Formula; Case; Theory; Remark; Result
a 5-layer stack of WS2 in AbA BcB CaC AcA CbC stacking; sites lettered from the bottom, anions in capitals; rev-vdW-DF2 with spin-orbit coupling; not checked against measurements; "valence band edge Ev at the zone centre relative to the vacuum above the top surface -5.429 eV; fraction of the VBM state localized on layer 1 from the bottom 2 %; fraction of the VBM state localized on layer 2 from the bottom 15 %; fraction of the VBM state localized on layer 3 from the bottom 36 %; fraction of the VBM state localized on layer 4 from the bottom 36 %; fraction of the VBM state localized on layer 5 from the bottom 11 %"
5-layer stack of WSe2 in AbA BcB AbA BaB CbC stacking; stacking written from the bottom layer up, anion sites capitalized; DFT (LDA); not checked against measurements; "Ev vs. top-surface vacuum level -4.979 eV; E_CBM w.r.t. the vacuum above the top surface -4.026 eV"
a bilayer of α-In2Se3 (fourfold side up) on α-In2Se3 (fourfold side down) in AbBcA BaCcB stacking; at -1% biaxial strain, sites lettered from the bottom, anions in capitals; DFT (LDA); "not checked against measurements; a layer's own planes slip at some shifts, so it may keep its form only by symmetry"; "Ev vs. top-surface vacuum level -5.048 eV; E_CBM w.r.t. the vacuum above the top surface -4.525 eV"
5-layer stack of BN in Ab Ca Ab Bc Cb stacking; stacking written from the bottom layer up, anion sites capitalized; DFT (LDA); not checked against measurements; "Ev vs. top-surface vacuum level -5.887 eV; E_CBM w.r.t. the vacuum above the top surface -1.965 eV"